* unmodified ZrO₂(001) in the monoclinic phase, ordered monolayer of the sulfonic acid C10H5F17O3S (R-SO3H → RSO3* + H*, R = 1H,1H,2H,2H-perfluorodecyl, H* on a surface anion): optB88-vdW on rev-vdW-DF2 geometries (remark: this kind of calculation missed its lab check; at one density or more, includes a rearrangement of the surface) packing density with the lowest energy per molecule (out of 1.86, 2.48 and 3.73) 3.73 molecules/nm²
* zinc-blende SiGe, Vac_Si-Sn_Ge pair, ordered alloy, lowest-energy configuration for each charge state: r2SCAN (remark: the spin is unsure; not checked against measurements) transition level above valence band (0/-1) 0.31 eV, pressure coefficient of the transition level's height above the valence band (0/-1) -7 meV/GPa, pressure coefficient of the transition level's depth below the conduction band (0/-1) -10 meV/GPa
* diamond cubic elemental silicon, Bi_Si-Au_Si pair, charge +1, spin 3/2, about C3v symmetry, nucleus: Si with 4 Si at 2.35 to 2.36 Å, 5.69 Å from the atom with the most spin, mean of 3 alike: PBEsol on HSE06 geometries (remark: the ground state is unsure; not a gapped ground state in this method; the isotropic part lacks core polarization) isotropic ²⁹Si hyperfine coupling a -5.86 MHz, axial ²⁹Si hyperfine coupling b (A∥ = a + 2b) -1.59 MHz
* Al-doped tetragonal (P42/nmc) Hf₀.₅Zr₀.₅O₂ with Al on 6.25% of cation sites and compensating vacancies on 1.56% of O sites, on a (001) polar-phase template at +1% epitaxial strain, in its own energetically favored orientation, one Hf₁₅Zr₁₅Al₂O₆₃ quasirandom configuration: PBEsol (remark: the same calculation in r2SCAN+rVV10 missed its lab check; the tetragonal cell is distorted, and is tetragonal only on average) energy relative to the polar Pca21 film 5.2 meV per formula unit
* tetragonal strontium titanium oxide (space group I4/mcm), Pt_Ti, charge +1, spin 1/2, about C1 symmetry, nucleus: Ti with 6 O at 1.84 to 2.07 Å, 3.98 Å from the atom with the most spin: r2SCAN on HSE06 geometries (remark: some of the distortion may be the host's own) net spin on the atom (in its Voronoi cell) -0.004 electrons
* reaction Ru(acac)3* → Ru(CH3C(O)CC(CH3)O)(acac)2* + H* on Al-terminated RuAl(100) precovered with 1.9 CH3CH(CH2)CH3 per nm², 1.61 nm² cell, acac: acetylacetonate: rev-vdW-DF2 C-H distance in the transition state (breaking bond) 1.69 Å, magnitude of the transition state's imaginary frequency (rigid slab) 1294 cm-1, net Bader charge on the adsorbate in the transition state -3.04 e, zero-point correction to the forward barrier -0.21 eV
* h-boron nitride, Vac_N-Al_B pair, at the measured lattice, charge 0, spin 1/2, about C2 symmetry, nucleus: Al with 2 N at 1.79 Å, part of the defect, 2.19 Å from the atom with the most spin: r2SCAN on HSE06 geometries (remark: the isotropic part lacks core polarization) isotropic ²⁷Al hyperfine coupling a -94.7 MHz, axial ²⁷Al hyperfine coupling b (A∥ = a + 2b) 18.2 MHz
* niobium monoarsenide (space group I4₁md), free-standing 0.68 nm thick (112) film, asymmetric slab of 6 atomic layers, ordered F adlayer (3.2 atoms/nm²) on the Nb-terminated top surface: RPBE on rescaled r2SCAN geometries (remark: functionals differ widely on its moments) density of states at the Fermi level (per atom of the conductor) 0.488 states/(eV atom)
* bare MgO(100), ligand transfer O* + POCl3 → O-POCl2* + Cl*, which hands Cl to a top Mg atom (originally bonded to 5 O), 1.41 nm² cell: HSE06-D3(BJ)//r2SCAN+rVV10 (remark: not checked against measurements; a lower path may exist) activation barrier (from the start of the path) 0.32 eV, transition-state energy (relative to the separated reactants) -0.61 eV, reverse barrier 1.49 eV, overall barrier (largest rise from any state to a later one) 0.32 eV
* α-cristobalite SiO₂(101) with 4.9 F per nm², further modified by adding HF (1.2 per nm²), recoil ejection of H2O from the surface, 1.63 nm² cell at 0 K, H₂O (no covalent bonds to the surface, O 0.46 Å under the highest atom) kicked as a whole along the outward normal: PBEsol on r2SCAN geometries (remark: not checked against measurements) frozen-atom removal energy (to take neutral H2O far away with every atom frozen) 0.21 eV
* Si-Ge bond breaking by H2O, with assistance from H₃PO₄, in the water-solvated SiH(OH)₂-GeH₃ cluster model of SiGe, microsolvated by 3 extra waters, 1 mol/L etchant, associative route: LC-ωPBE-D3(BJ)/SMD//B3LYP-D4 (remark: this method missed its lab check) Gibbs energy of the reactant complex relative to the separated reactants (25 °C) 20.8 kJ/mol, Gibbs energy of the first intermediate relative to the separated reactants (adduct, 25 °C) 81.2 kJ/mol, Gibbs energy of the second transition state relative to the separated reactants (Si-Ge breaks, 25 °C) 100.8 kJ/mol, Gibbs energy of the second intermediate relative to the separated reactants (with the bond broken and a new group on the center, 25 °C) 80.6 kJ/mol, Gibbs energy of the product complex relative to the separated reactants (25 °C) -70.6 kJ/mol
* InN in the P63mc structure containing 4.5×10²⁰ tin impurities per cubic centimeter on 1.39% of the indium lattice positions, periodic neutral impurities, r2SCAN lattice of the undoped host, spin-orbit coupling neglected: r2SCAN (remark: the same calculation in HSE06 missed its lab check) optical effective mass along c (undoped host with as many electrons in rigid bands) 0.314 m_e, optical effective mass perpendicular to c (undoped host with as many electrons in rigid bands) 0.344 m_e
* 4H-carborundum, Vac_Si-S_C pair, 4H polytype, charge +1, spin 3/2, on the hexagonal site of Si and the quasi-cubic site of C, about Cs symmetry, nucleus: Si with 4 C at 1.84 to 1.89 Å, 1.84 Å from the atom with the most spin: HSE06 (remark: a state with opposed spins is lower; the ground state is unsure; the isotropic part lacks core polarization) principal ²⁹Si hyperfine value (smallest in size) 10.7 MHz, principal ²⁹Si hyperfine value (middle in size) 11.2 MHz, principal ²⁹Si hyperfine value (largest in size) 11.7 MHz
* adsorbate-free Ta (110) facet, C atom (in C8H10O2Ru; bonded to 3 H and C; one of 2 alike) of the adsorbed product of the step Ru(dmbd)(CO)3 → Ru(dmbd)(CO)2* + CO* (dmbd = 2,3-dimethylbutadiene), adsorbate coverage of 0.81 per nm²: r2SCAN ΔSCF on r2SCAN+rVV10 geometries (remark: not checked against measurements; the product may have lower forms; a charge-transfer final state, so the main line may lie higher) core-level C 1s binding-energy shift (relative to C bonded to 3 H and C in gaseous Ru(dmbd)(CO)3, after adding the adsorbate-free surface's work function) -1.41 eV
* β-Ga2O3 (space group C2/m), In on Ga's site next to Si on Ga's site, charge +1, on the Ga site with 6 O at 1.94 to 2.07 Å and the Ga site with 4 O at 1.84 to 1.87 Å, atom: Si with 4 O at 1.64 to 1.66 Å, part of the defect: r2SCAN ΔSCF (remark: such values missed their lab check; the frozen core may make Si's shifts 10 to 20% too large) core-level Si 2p binding-energy shift (relative to Si on Ga's site at charge +1) 0.00 eV, initial-state part of the Si 2p shift (relative to Si on Ga's site at charge +1) -0.01 eV, final-state (screening) part of the Si 2p shift (relative to Si on Ga's site at charge +1) 0.01 eV
* Si₂H₆ adsorbed at the bare (001) face of monoclinic HfO₂, coverage 0.95 per nm², reacted: split into Si2H5 (on Hf and O) and H (on Hf), 1 Si-H bond opened: RPBE-D3//r2SCAN+rVV10 (remark: not checked against measurements; the surface is metastable, as it has a lower form; other products may be lower) reactive adsorption energy from the gas (negative if exothermic) -1.49 eV